First-principles data

## B$_3$BeTaW$_3$ (space group Pmm2, no. 25)
r2SCAN results
elongation of the Wulff shape: 1.02
flatness of the equilibrium crystal habit: 1.001
Wulff area ratio A$_{hkl}$/A$_{total}$ for the dominant form: 51 %
area-averaged γ of the equilibrium crystal shape (ECS): 3.15 J m⁻²
energy of formation for a particle 5 nanometres in size: -0.226 eV per atom
sphericity of the Wulff shape: 0.93

## AlC$_2$Ti$_4$ (space group Cmcm, no. 63)
r2SCAN results
elongation of the Wulff shape: 1.05
flatness of the equilibrium crystal habit: 1.006
Wulff area ratio A$_{hkl}$/A$_{total}$ for the dominant form: 44 %
area-averaged γ of the equilibrium crystal shape (ECS): 2.13 J m⁻²
energy of formation for a particle 5 nanometres in size: -0.479 eV per atom
sphericity of the Wulff shape: 0.91

## Ge$_2$O$_6$Sn (space group Ibam, no. 72)
r2SCAN results
remark: with most of the surface rearranged
elongation of the Wulff shape: 1.39
flatness of the equilibrium crystal habit: 2.29
Wulff area ratio A$_{hkl}$/A$_{total}$ for the dominant form: 73 %
area-averaged γ of the equilibrium crystal shape (ECS): 0.546 J m⁻²
energy of formation for a particle 5 nanometres in size: -1.541 eV per atom
sphericity of the Wulff shape: 0.71

## ordered Mg$_{0.75}$Cd$_{0.25}$Te (space group P$\bar{4}$m2, no. 115)
r2SCAN+rVV10 results
elongation of the Wulff shape: 1
flatness of the equilibrium crystal habit: 1.07
Wulff area ratio A$_{hkl}$/A$_{total}$ for the dominant form: 58 %
area-averaged γ of the equilibrium crystal shape (ECS): 0.449 J m⁻²
energy of formation for a particle 5 nanometres in size: -0.776 eV per atom
sphericity of the Wulff shape: 0.92

## CuGaHf (space group P6$_3$mc, no. 186)
r2SCAN results
elongation of the Wulff shape: 1
flatness of the equilibrium crystal habit: 1.119
area-averaged γ of the equilibrium crystal shape (ECS): 2.02 J m⁻²
energy of formation for a particle 5 nanometres in size: -0.210 eV per atom
sphericity of the Wulff shape: 0.95

## ζ′-Au$_5$Sn
r2SCAN+rVV10 results
remark: with most of the surface rearranged
elongation of the Wulff shape: 1.09
flatness of the equilibrium crystal habit: 1
Wulff area ratio A$_{hkl}$/A$_{total}$ for the dominant form: 25 %
area-averaged γ of the equilibrium crystal shape (ECS): 0.997 J m⁻²
energy of formation for a particle 5 nanometres in size: 0.122 eV per atom
sphericity of the Wulff shape: 0.96

## Cr$_3$KS$_5$ (space group C2/m, no. 12)
r2SCAN+rVV10 results
elongation of the Wulff shape: 1.06
flatness of the equilibrium crystal habit: 1.26
Wulff area ratio A$_{hkl}$/A$_{total}$ for the dominant form: 30 %
area-averaged γ of the equilibrium crystal shape (ECS): 0.81 J m⁻²
energy of formation for a particle 5 nanometres in size: -1.069 eV per atom
sphericity of the Wulff shape: 0.90

## scheelite-type SrMoO4 (space group I41/a)
r2SCAN results
elongation of the Wulff shape: 1
flatness of the equilibrium crystal habit: 1.18
Wulff area ratio A$_{hkl}$/A$_{total}$ for the dominant form: 48 %
area-averaged γ of the equilibrium crystal shape (ECS): 0.60 J m⁻²
energy of formation for a particle 5 nanometres in size: -2.701 eV per atom
sphericity of the Wulff shape: 0.93

## yttrium dichloride (YCl$_2$) (space group R3m, no. 160)
r2SCAN+D4 results
elongation of the Wulff shape: 1

## N$_5$ScTi$_4$ (space group Immm, no. 71)
r2SCAN results
elongation of the Wulff shape: 1
flatness of the equilibrium crystal habit: 1.01
area-averaged γ of the equilibrium crystal shape (ECS): 1.46 J m⁻²
energy of formation for a particle 5 nanometres in size: -1.846 eV per atom
sphericity of the Wulff shape: 0.81

## BHf$_4$N$_2$ (space group Cmcm, no. 63)
r2SCAN+rVV10 results
elongation of the Wulff shape: 1.03
flatness of the equilibrium crystal habit: 1.01
Wulff area ratio A$_{hkl}$/A$_{total}$ for the dominant form: 34 %
area-averaged γ of the equilibrium crystal shape (ECS): 2.497 J m⁻²
energy of formation for a particle 5 nanometres in size: -1.120 eV per atom
sphericity of the Wulff shape: 0.94

## FeLa$_4$Ni$_3$O$_{12}$ (space group P$\bar{1}$, no. 2)
r2SCAN results
elongation of the Wulff shape: 1.02
flatness of the equilibrium crystal habit: 1.043
area-averaged γ of the equilibrium crystal shape (ECS): 1.18 J m⁻²
energy of formation for a particle 5 nanometres in size: -2.454 eV per atom
sphericity of the Wulff shape: 0.91

## Y5W2O12 (space group C2/m)
r2SCAN+rVV10 results
elongation of the Wulff shape: 1.13
flatness of the equilibrium crystal habit: 1.22
Wulff area ratio A$_{hkl}$/A$_{total}$ for the dominant form: 47 %
area-averaged γ of the equilibrium crystal shape (ECS): 1.451 J m⁻²
energy of formation for a particle 5 nanometres in size: -3.264 eV per atom
sphericity of the Wulff shape: 0.90

## Ag$_3$GdTe$_3$ (space group R$\bar{3}$, no. 148)
r2SCAN+rVV10 results
remark: with most of the surface rearranged
elongation of the Wulff shape: 1.143
flatness of the equilibrium crystal habit: 1
Wulff area ratio A$_{hkl}$/A$_{total}$ for the dominant form: 59 %
area-averaged γ of the equilibrium crystal shape (ECS): 0.45 J m⁻²
energy of formation for a particle 5 nanometres in size: -0.537 eV per atom
sphericity of the Wulff shape: 0.91

## HfMo2 (space group Fd-3m)
r2SCAN results
elongation of the Wulff shape: 1
flatness of the equilibrium crystal habit: 1
area-averaged γ of the equilibrium crystal shape (ECS): 2.898 J m⁻²
energy of formation for a particle 5 nanometres in size: 0.230 eV per atom
sphericity of the Wulff shape: 0.98

## silver metagermanate (Ag$_2$GeO$_3$) (space group P2$_1$2$_1$2$_1$, no. 19)
r2SCAN results
remark: with most of the surface rearranged
elongation of the Wulff shape: 1.05
flatness of the equilibrium crystal habit: 1.393
Wulff area ratio A$_{hkl}$/A$_{total}$ for the dominant form: 50 %
area-averaged γ of the equilibrium crystal shape (ECS): 0.66 J m⁻²
energy of formation for a particle 5 nanometres in size: -0.898 eV per atom
sphericity of the Wulff shape: 0.89